ordered MoS₀.₂₅Se₁.₅Te₀.₂₅ (Pm), +4.5% uniaxial strain along [010], other dimensions held / PBE+D3(BJ) / energy relative to the unstrained cell: 19.89 meV/atom / uniaxial stress, positive in tension: 6.825 GPa
Ni2GeSi (P21/m), -1.6% biaxial strain in the (100) plane / RPBE (remark: doubtful) / energy relative to the unstrained cell: 3.224 meV/atom
ordered CdI₁.₅Cl₀.₅ (R3̄m), +0.8% biaxial strain in the (0001) plane / PBE+D3(BJ) / energy relative to the unstrained cell: 0.526 meV/atom / mean in-plane stress, positive in tension: 0.410 GPa
tetragonal tungsten trioxide (P4/ncc), +3% uniaxial strain along [110] / CHGNet 0.3.0 (machine-learned potential) (remark: doubtful) / energy relative to the unstrained cell: 19.01 meV/atom / uniaxial stress, positive in tension: 14.52 GPa
ordered In₀.₂₅Ga₀.₇₅Sb (P3m1), +3% biaxial strain in the (0001) plane, other dimensions held / DFT-PBEsol / energy relative to the unstrained cell: 18.26 meV/atom / mean in-plane stress, positive in tension: 3.037 GPa
Li₂Co₃NbO₈ (P6₃mc), -1.2% uniaxial strain along [11-20] / PET-OMat-S (machine-learned potential) / energy relative to the unstrained cell: 0.816 meV/atom / uniaxial stress, positive in tension: -2.313 GPa
manganese aluminum boride MAB phase (Cmmm), +1% uniaxial strain along [100], other dimensions held / PET-OMat-S (machine-learned potential) / energy relative to the unstrained cell: 1.207 meV/atom / uniaxial stress, positive in tension: 4.179 GPa
SiGe5N8 (Pm), +1.5% biaxial strain in the (001) plane / PET-OMat-S (machine-learned potential) / energy relative to the unstrained cell: 5.726 meV/atom / mean in-plane stress, positive in tension: 4.938 GPa
AgCu₇O₄ (P2/m), -0.75% biaxial strain in the (010) plane / DFT-PBEsol / energy relative to the unstrained cell: 0.331 meV/atom / mean in-plane stress, positive in tension: -0.476 GPa
ordered In₀.₇₅Ga₀.₂₅As₀.₅Sb₀.₅ (P4̄m2), +1.5% biaxial strain in the (001) plane, other dimensions held / PET-OMAD-S (machine-learned potential) / energy relative to the unstrained cell: 4.337 meV/atom / mean in-plane stress, positive in tension: 1.496 GPa
1T-platinum disulfide, -1.2% biaxial strain in the (0001) plane / GFN1-xTB (tight binding) / energy relative to the unstrained cell: 0.339 meV/atom / mean in-plane stress, positive in tension: -0.138 GPa
Sr₂TiSnO₆ (I4/m), -0.5% biaxial strain in the (001) plane / DFT-PBEsol / energy relative to the unstrained cell: 0.680 meV/atom / mean in-plane stress, positive in tension: -1.488 GPa
KAuS (Cmcm), -2.4% uniaxial strain along [001], other dimensions held / SevenNet-0 (machine-learned potential) (remark: doubtful: it relaxed to a cell whose proportions differ from the given one's by over 8%) / energy relative to the unstrained cell: 0.839 meV/atom / uniaxial stress, positive in tension: -0.365 GPa
zirconium diselenide (P3̄m1), -1% uniaxial strain along [1-100] / MACE-MPA-0+D3(BJ) (machine-learned potential) / energy relative to the unstrained cell: 0.796 meV/atom / uniaxial stress, positive in tension: -1.052 GPa
ordered Sn₀.₅Ge₀.₅Bi₂Te₄ (C2/m), -2.25% biaxial strain in the (001) plane, other dimensions held / MACE-MPA-0 (machine-learned potential) / energy relative to the unstrained cell: 9.261 meV/atom / mean in-plane stress, positive in tension: -2.141 GPa
CsCl-type CsI (Pm-3m), -2.4% biaxial strain in the (110) plane / PET-OMAD-S (machine-learned potential) / energy relative to the unstrained cell: 4.467 meV/atom / mean in-plane stress, positive in tension: -0.695 GPa
beta-silicon nitride, +1.6% biaxial strain in the (11-20) plane, other dimensions held / DFT-PBEsol / energy relative to the unstrained cell: 9.441 meV/atom / mean in-plane stress, positive in tension: 8.775 GPa
ordered SnS₁.₅Se₀.₅ (P3m1), -1.5% biaxial strain in the (11-20) plane / PET-OMat-S+D3(BJ) (machine-learned potential) / energy relative to the unstrained cell: 2.762 meV/atom / mean in-plane stress, positive in tension: -1.268 GPa
TaCo₂ (Fd3̄m), +1% biaxial strain in the (111) plane, other dimensions held / PET-OMat-S (machine-learned potential) / energy relative to the unstrained cell: 3.869 meV/atom / mean in-plane stress, positive in tension: 4.762 GPa
chromium disilicide (P6₄22), -2.25% biaxial strain in the (0001) plane / DFT (LDA) / energy relative to the unstrained cell: 17.77 meV/atom / mean in-plane stress, positive in tension: -11.81 GPa
ordered Hf₀.₅Zr₀.₅O₂ (Cmmm), +1.6% uniaxial strain along [001] / DFT-PBEsol / energy relative to the unstrained cell: 3.519 meV/atom / uniaxial stress, positive in tension: 5.756 GPa
Hf₂TaS₂Se₄, sheet, +1.5% biaxial strain in its plane / PET-MAD-S 1.6 (machine-learned potential) / energy relative to the unstrained cell: 4.686 meV/atom / mean in-plane stress, positive in tension: 1.259 N/m
ordered In₀.₅Al₀.₅N (P3m1), +1.5% uniaxial strain along [1-100] / PET-OMat-S (machine-learned potential) / energy relative to the unstrained cell: 1.964 meV/atom / uniaxial stress, positive in tension: 3.167 GPa
pre-perovskite lead titanate (I4/m), +3% biaxial strain in the (001) plane, other dimensions held / DFT-PBE / energy relative to the unstrained cell: 6.584 meV/atom / mean in-plane stress, positive in tension: 2.376 GPa
ordered Al₀.₅Ga₀.₅F₃ (R3̄), +0.75% biaxial strain in the (0001) plane / DFT-PBE / energy relative to the unstrained cell: -0.153 meV/atom / mean in-plane stress, positive in tension: 0.408 GPa
GeSi₂N₄ (P2₁/m), -1% biaxial strain in the (001) plane / SevenNet-0 (machine-learned potential) / energy relative to the unstrained cell: 2.734 meV/atom / mean in-plane stress, positive in tension: -3.912 GPa
tetragonal tin monoxide, +3.6% biaxial strain in the (001) plane, other dimensions held / PBE+D3(BJ) / energy relative to the unstrained cell: 22.77 meV/atom / mean in-plane stress, positive in tension: 5.372 GPa
YInF₆ (P4/mmm), +1.5% biaxial strain in the (110) plane / PET-MAD-S 1.6 (machine-learned potential) / energy relative to the unstrained cell: 3.516 meV/atom / mean in-plane stress, positive in tension: 1.922 GPa
SiO2 (Ima2), +1.6% biaxial strain in the (001) plane / non-SCC DFTB (tight binding) / energy relative to the unstrained cell: 3.719 meV/atom / mean in-plane stress, positive in tension: 2.211 GPa
HfTiOs2As2 (Amm2), -1% biaxial strain in the (100) plane / DFT (LDA) / energy relative to the unstrained cell: 3.900 meV/atom / mean in-plane stress, positive in tension: -4.041 GPa
Ga2Al2Sb3P (P3m1), +3% biaxial strain in the (0001) plane, other dimensions held / PET-OMat-S (machine-learned potential) / energy relative to the unstrained cell: 18.65 meV/atom / mean in-plane stress, positive in tension: 3.347 GPa
CdInAlO₄ (R3m), +1% uniaxial strain along [0001] / PET-OMAD-S (machine-learned potential) / energy relative to the unstrained cell: 0.743 meV/atom / uniaxial stress, positive in tension: 1.935 GPa